{"formula": "tetragonal Mn2FeS3", "sg": "I-4m2, no. 119", "xc": "r2SCAN meta-GGA", "mean atomic volume [Å3/atom]": 20}
{"formula": "tetragonal Fe4AlGeSi4", "sg": "P4/mmm, no. 123", "xc": "r2SCAN meta-GGA", "mean atomic volume [Å3/atom]": 12}
{"formula": "tetragonal Ti2Co3RhIn2", "sg": "P4/nmm, no. 129", "xc": "r2SCAN meta-GGA", "mean atomic volume [Å3/atom]": 14}
{"formula": "rhombohedral Sr2LaO3", "sg": "R-3m, no. 166", "xc": "r2SCAN meta-GGA", "mean atomic volume [Å3/atom]": 20}
{"formula": "triclinic Sc3Se5", "sg": "P-1, no. 2", "xc": "r2SCAN+rVV10", "mean atomic volume [Å3/atom]": 25}
{"formula": "Hf2WO7", "sg": "P21/c", "xc": "r2SCAN+rVV10", "mean atomic volume [Å3/atom]": 12}
{"formula": "hexagonal KSnN", "sg": "P63mc, no. 186", "xc": "r2SCAN meta-GGA", "mean atomic volume [Å3/atom]": 21}
{"formula": "monoclinic CdGaAsO", "sg": "P2, no. 3", "xc": "r2SCAN+rVV10", "mean atomic volume [Å3/atom]": 19}
{"formula": "cubic TiW2Mn", "sg": "F-43m, no. 216", "xc": "r2SCAN meta-GGA", "mean atomic volume [Å3/atom]": 15}
{"formula": "orthorhombic YOsAl", "sg": "Imma, no. 74", "xc": "r2SCAN meta-GGA", "mean atomic volume [Å3/atom]": 18}
{"formula": "monoclinic Li4O(O2)", "sg": "C2/m, no. 12", "xc": "r2SCAN meta-GGA", "mean atomic volume [Å3/atom]": 8}
{"formula": "monoclinic Bi2CrSbS6", "sg": "P21/m, no. 11", "xc": "r2SCAN meta-GGA", "mean atomic volume [Å3/atom]": 24}